{"formula": "ScSbSe₂Te", "case": "free-standing 2D crystal", "xc": "HSE06", "remark": "doubtful", "CBM depth below vacuum [eV]": 3.60}
{"formula": "Cs₂Mn₃Se₄", "sg": "Ibam", "xc": "HISS", "remark": "not the ground state", "calculated largest spacing between adjacent energy levels near the Fermi level [eV]": 2.892, "calculated E_LUMO − E_HOMO [eV]": 2.892, "maximum spin magnetic moment on a single atom [Bohr magnetons]": 4.618}
{"formula": "TiTaRu₂", "sg": "Cmmm", "case": "neutral Ta vacancy (V_Ta) (next to 8 Ru, 4 Ta and 2 Ti), 24-atom cell, from the pure elements", "xc": "AM05", "remark": "doubtful: it includes the strain energy of another functional's geometry", "defect formation enthalpy ΔH_f [eV]": 1.78}
{"formula": "La3Ag2NiSn3", "sg": "P-62m", "xc": "BEEF-vdW", "N(E) within ~0.4 eV of E_F [states/eV per atom]": 0.712}
{"formula": "Cs₂Mn₃Te₄", "sg": "Ibam", "xc": "PBEsol", "remark": "not the ground state; doubtful: it relaxed to a cell whose proportions differ from the given one's by over 8%", "maximum spin magnetic moment on a single atom [Bohr magnetons]": 4.387}
{"formula": "MgHg₂STeSe", "sg": "P1", "xc": "PBEsol", "V/N [Å³/atom]": 28.5}
{"formula": "Zr₃Pd₂Zn", "sg": "P4mm", "case": "In atom occupying a Pd lattice site (In_Pd) (13-fold site), 1 in 8", "xc": "PBEsol", "substitutional energy [eV]": 1.40}
{"formula": "In5As4Sb", "sg": "Imm2", "case": "(100) surface, 8.7 Å film", "xc": "HSE06", "calculated bandgap energy [eV]": 1.40}